DFT results

Formula & Space group & Case & Functional & Remark & Result \\
\hline
diamond-cubic Ge Σ3 (221̄)/(001)[11̄0] ATGB & - & - & DFT-r2SCAN & - & d_min(Ge-Ge) 2.41 Å \\
NiAl(201) & Pm3̄m, cubic & unreconstructed, vicinal to Al-terminated (100), most stable step-edge termination (PBEsol, mid-range chemical potentials), lowest-coordinated atom 8-fold Al, deficit of 0.5 Al atoms per period relative to bulk plus terraces & LDA on rescaled PBEsol geometries & not checked against measurements & surface energy (chemical potentials midway between the pure elements' limits) 2.1 J m⁻² \\
amorphous InGaZnO_x (In/Ga/Zn molar ratio 1/4/1) & - & O atom (bonded to 1 Ga and 3 Zn; 3.51 Å from the defect) at an O vacancy holding one H (charge -1; as H on metal; the missing O was bonded to 3 Ga; nearest metals Ga at 1.8 Å, Ga at 2.0 Å, Ga at 2.3 Å, In at 2.8 Å and Ga at 2.9 Å) & LAK on r2SCAN geometries & such values missed their lab check; a learned potential made the glass; metals trap two of the electrons, and in HSE06 such forms are almost never as stable as charge +1; includes a lasting rearrangement of the glass & ¹⁷O quadrupolar coupling constant C_Q 3.35 MHz \\
the gas-phase dissociative electron attachment e⁻ + ZrCl3(OMe) → ZrCl2(OMe) + Cl⁻ & - & - & CCSD(T)//ωB97X-D3(BJ) & not checked against measurements & Eth (thermochemical, 0 K) 1.47 eV \\